Simulation summary

compound  space group  theory  average distance from the Cr site to its 6 nearest neighbors [Å]
CrBr$_{2}$ (chromium(II) bromide)  C2/m  rVV10  2.728